| formula | functional | remark | Cahill-Pohl minimum thermal conductivity at 300 K [W/(m K)] | Cahill-Pohl minimum thermal conductivity at high temperature [W/(m K)] | longitudinal speed of sound [km/s] | transverse speed of sound [km/s] |
|---|---|---|---|---|---|---|
| amorphous Si94Zn6 oxide | r2SCAN+rVV10 | a learned potential made the glass; the cells have voids | 0.99 | 1.1 | 5.52 | 3.34 |
| amorphous ZrSiO4 | r2SCAN+rVV10 | a learned potential made the glass | 1.0 | 1.1 | 5.43 | 3.05 |
| non-crystalline Si-Li-O (cation ratio Si:Li = 67:33) | r2SCAN+rVV10 | a learned potential made the glass | 1.1 | 1.3 | 5.84 | 3.51 |
| amorphous Al66La22Y12 oxide | r2SCAN+rVV10 | a learned potential made the glass | 1.1 | 1.2 | 5.93 | 3.13 |
| non-crystalline Al<sub>20.9</sub>Si<sub>16.4</sub>O<sub>59.5</sub>N<sub>3.1</sub> | r2SCAN+rVV10 | a learned potential made the glass | 1.3 | 1.6 | 6.88 | 4.01 |
| amorphous Hf62Ta22Si16 oxide | r2SCAN+rVV10 | a learned potential made the glass | 0.87 | 0.96 | 4.55 | 2.38 |
| non-crystalline antimony-selenium-sulfur (40 at.% Sb, 55 at.% Se and 5 at.% S) | r2SCAN+rVV10 | a learned potential made the glass; its conductivities tend to be high | 0.26 | 0.26 | 2.23 | 1.17 |
| non-crystalline SiB<sub>1.875</sub>C<sub>2.188</sub>N<sub>1.188</sub> (density 2.620 g/cm³) | r2SCAN+rVV10 | a learned potential made the glass | 1.7 | 3.1 | 11.3 | 6.51 |
| amorphous C80Si20 at 3.101 g/cm³ | r2SCAN+rVV10 | a learned potential made the glass; the glass is under strong stress | 1.8 | 3.8 | 12.7 | 7.48 |
| non-crystalline C:H (48 at.% H, density 1.716 g/cm³) | r2SCAN+rVV10 | a learned potential made the glass | 1.8 | 2.8 | 8.56 | 4.53 |
| non-crystalline ITZO (Sn:Zn:In = 49:26:25) | r2SCAN+rVV10 | a learned potential made the glass | 0.93 | 1.0 | 5.06 | 2.60 |
| non-crystalline gallium-germanium-selenium (26 at.% Ga, 40 at.% Ge and 34 at.% Se) | r2SCAN+rVV10 | a learned potential made the glass; its conductivities tend to be high | 0.51 | 0.53 | 3.76 | 2.16 |
| non-crystalline (Zr<sub>0.65</sub>Ti<sub>0.35</sub>)O<sub>2</sub> | r2SCAN+rVV10 | a learned potential made the glass | 1.1 | 1.3 | 6.12 | 3.22 |
| non-crystalline germanium-sulfur (27 at.% Ge and 73 at.% S) | r2SCAN+rVV10 | a learned potential made the glass; its conductivities tend to be high | 0.29 | 0.30 | 2.36 | 1.33 |
| non-crystalline Al-doped ZrO<sub>2</sub> (16 cation % Al) | r2SCAN+rVV10 | a learned potential made the glass | 1.1 | 1.3 | 6.19 | 3.21 |
| amorphous Sn10Si5S85 | r2SCAN+rVV10 | a learned potential made the glass; its conductivities tend to be high | 0.35 | 0.36 | 2.74 | 1.49 |
| non-crystalline Si<sub>0.275</sub>B<sub>0.637</sub>C<sub>0.088</sub>:H (9 at.% H, density 1.872 g/cm³) | r2SCAN+rVV10 | a learned potential made the glass | 1.4 | 1.9 | 8.38 | 5.17 |
| non-crystalline W/Ga-doped ZnO (14 cation % W and 9 cation % Ga) | r2SCAN+rVV10 | a learned potential made the glass | 0.84 | 0.92 | 4.48 | 2.18 |
| non-crystalline Si<sub>0.213</sub>C<sub>0.787</sub>:H (11 at.% H, density 2.460 g/cm³) | r2SCAN+rVV10 | a learned potential made the glass | 1.7 | 2.8 | 10.5 | 6.06 |
| non-crystalline Hf-Ti-Ta-O (cation ratio Hf:Ti:Ta = 63:27:10) | r2SCAN+rVV10 | a learned potential made the glass | 0.96 | 1.1 | 4.99 | 2.58 |
| amorphous C56B35N9 at 2.720 g/cm³ | r2SCAN+rVV10 | a learned potential made the glass | 1.9 | 4.3 | 13.2 | 7.76 |
| non-crystalline arsenic-tellurium-selenium (22 at.% As, 17 at.% Te and 61 at.% Se) | r2SCAN+rVV10 | a learned potential made the glass; its conductivities tend to be high | 0.24 | 0.25 | 2.10 | 1.11 |
| non-crystalline gallium-germanium-arsenic-sulfur (6 at.% Ga, 37 at.% Ge, 26 at.% As and 31 at.% S) | r2SCAN+rVV10 | a learned potential made the glass; its conductivities tend to be high | 0.50 | 0.52 | 3.59 | 2.05 |
| non-crystalline Sn-Ga-Zr-O (cation ratio Sn:Ga:Zr = 73:21:6) | r2SCAN+rVV10 | a learned potential made the glass | 1.0 | 1.2 | 5.52 | 2.84 |
| non-crystalline Si<sub>32.8</sub>Zr<sub>7.2</sub>O<sub>19.8</sub>N<sub>40.2</sub> | r2SCAN+rVV10 | a learned potential made the glass | 1.4 | 1.8 | 8.05 | 4.46 |
| non-crystalline Si-Sr-O (cation ratio Si:Sr = 74:26) | r2SCAN+rVV10 | a learned potential made the glass | 0.88 | 0.97 | 4.83 | 2.79 |
| non-crystalline ITZO (Sn:Zn:In = 47:40:13) | r2SCAN+rVV10 | a learned potential made the glass | 0.94 | 1.1 | 5.12 | 2.58 |
| amorphous Hf60Sc30Al10 oxynitride with 31% N | r2SCAN+rVV10 | a learned potential made the glass | 0.99 | 1.1 | 5.24 | 2.78 |
| non-crystalline GeSe<sub>2</sub> | r2SCAN+rVV10 | a learned potential made the glass; its conductivities tend to be high | 0.26 | 0.26 | 2.22 | 1.22 |
| non-crystalline Ta-Al-Ba-O (cation ratio Ta:Al:Ba = 62:27:11) | r2SCAN+rVV10 | a learned potential made the glass | 0.77 | 0.84 | 4.22 | 2.25 |
| non-crystalline arsenic-selenium-sulfur (5 at.% As, 68 at.% Se and 27 at.% S) | r2SCAN+rVV10 | a learned potential made the glass; its conductivities tend to be high | 0.23 | 0.24 | 2.00 | 1.05 |
| amorphous Si71P29 oxide | r2SCAN+rVV10 | a learned potential made the glass | 1.0 | 1.2 | 5.64 | 3.32 |